DFT results

LDA predicts that As substituting for Se (next to 3 Cd and 1 Zn) in Cd2ZnSe3 (space group P31m) (1 in 18) (remark: doubtful) has a total spin moment per cell of 0.488 Bohr magnetons and a largest local spin magnetic moment μ_spin of 0.216 Bohr magnetons.

HSE gives Sn5As4P (space group I4/mmm) a calculated bandgap energy of 0.00 eV.

TM predicts that neutral Pb_i in tetragonal platinum lead silicide Pt5PbSi (space group No. 123) (28-atom cell) has a mean density of states in a window of roughly ±0.4 eV centred on E_F of 0.351 states/eV per atom.

LDA predicts that trigonal TiSn3S7Te (space group No. 156) has a mean density of states in a window of roughly ±0.4 eV centred on E_F of 0.319 states/eV per atom.

MS2 predicts that neutral V_Ag in monoclinic intermetallic Ti3AgAl4 (space group No. 10) (32-atom cell) has a mean density of states in a window of roughly ±0.4 eV centred on E_F of 0.709 states/eV per atom.

GGA-PBEsol predicts that the (010) face of monoclinic calcium niobium oxide CaNb2O6 (space group No. 12) (5.7 Å film) has a surface energy γ of 0.96 J/m^2.

r²SCAN+SOC predicts that orthorhombic intermetallic Ta3NbW4 (space group No. 47) has an E_form of -0.07 eV per atom.

HSE gives Re_Si in tetragonal Pt2Si (1 in 8) (remark: doubtful: it includes the strain energy of another functional's geometry) a substitution energy E_sub of 4.65 eV.

GGA-PBEsol gives a film, in (010) orientation, of titanium gallium germanide Ti2GaGe3 (about 11 Å thick (on the ordered crystal's own axes)) a cell parameter a of 3.661 Å, a cell length b of 13.99 Å, a mean distance to the closest neighbouring atom of 2.583 Å and a geometric thickness (center to center of the outermost atoms) of 9.508 Å.

r²SCAN gives Zr_Pt in L12 CrPt3 (space group No. 221) (1 in 24) a cell parameter a of 3.916 Å, a ⟨d_NN⟩ (dopant site, 12-fold coordination) of 2.788 Å and a relative change in volume per atom of 1.714 %.

GGA-PBEsol gives Sn_Sb (site 2 of 5) in orthorhombic In4Ga4As3Sb5 (space group No. 25) (1 in 10) (remark: doubtful) a total spin moment per cell of 0.139 Bohr magnetons and a largest local spin magnetic moment μ_spin of 0.013 Bohr magnetons.

GGA-PBEsol gives a film, in (010) orientation, of nickel silicide Ni5Si (about 11 Å thick, with Co for the outermost Ni) a mean density of states in a window of roughly ±0.2 eV centred on E_F of 1.308 states/eV per atom, a spin polarization near the Fermi level of -54.69 % and a largest local spin magnetic moment μ_spin of 1.538 Bohr magnetons.

GGA-PBEsol gives neutral Ni_Ta in cubic intermetallic TaNi7 (space group No. 225) (32-atom cell) (remark: doubtful: two programs disagree under PBEsol) a mean density of states in a window of roughly ±0.4 eV centred on E_F of 1.550 states/eV per atom, a spin polarization near the Fermi level of -19.20 % and a total spin moment per cell of 5.267 Bohr magnetons.

r²SCAN gives the (110) face of tetragonal intermetallic WPd8 (space group No. 139) (11.6 Å film) a surface energy γ of 1.58 J/m^2.

MACE-MPA-0 (machine-learned potential) predicts that trigonal cobalt gallium germanide Co2Ga2Ge (space group No. 164) (remark: without LO-TO splitting) has a maximum zone-center phonon frequency (no LO-TO splitting) of 246 cm^-1.

HLE17 gives the (001) surface of MnPd4 (space group I4/m) (7.8 Å film) (remark: not the ground state) a mean density of states in a window of roughly ±0.2 eV centred on E_F of 0.541 states/eV per atom, a spin polarization near the Fermi level of -19.62 % and a largest local spin magnetic moment μ_spin of 4.431 Bohr magnetons.

HSE predicts that S_Br in monoclinic RbCaBrI2 (space group No. 11) (1 in 6) has a cell parameter a of 9.487 Å, a cell length b of 4.703 Å, a cell length c of 9.986 Å, a mean shortest interatomic distance from the doping site of 2.712 Å and a relative change in volume per atom of 0.506 %.

r²SCAN gives a neutral Ga interstitial in La2Pd3Ga4Sn (space group P-4m2) (30-atom cell) a mean density of states in a window of roughly ±0.4 eV centred on E_F of 0.421 states/eV per atom.

PET-MAD-S 1.6 (machine-learned potential) predicts that neutral V_Sb (site 3 of 4) in orthorhombic In4GaAsSb4 (space group No. 44) (30-atom cell, from the pure elements) has a formation energy E_f of 2.34 eV.

r²SCAN+D3(BJ) gives a free-standing 2D crystal of monoclinic zirconium titanium selenide ZrTiSe4 (space group No. 12) (1 layer) a mean distance to the closest neighbouring atom of 2.592 Å, a geometric thickness (center to center of the outermost atoms) of 3.130 Å, a cell parameter a of 3.679 Å and a cell length b of 6.370 Å.

r²SCAN+rVV10 predicts that monoclinic InSbSe (space group No. 6) has a calculated smallest direct gap of 1.360 eV.

WC predicts that the (110) face of tetragonal lanthanum platinum arsenide LaPtAs (space group No. 109) (8.9 Å film) (remark: doubtful: it includes the strain energy of another functional's geometry) has a surface energy γ of 1.15 J/m^2.

TM predicts that a free-standing 2D crystal of monoclinic molybdenum vanadium selenide MoVSe4 (space group No. 6) (2 layers) has a mean density of states in a window of roughly ±0.2 eV centred on E_F of 0.629 states/eV per atom.

r²SCAN predicts that a (110) film of RhPt2Ni2Al5 (about 8 Å thick (on the ordered crystal's own axes)) has a mean density of states in a window of roughly ±0.2 eV centred on E_F of 0.393 states/eV per atom.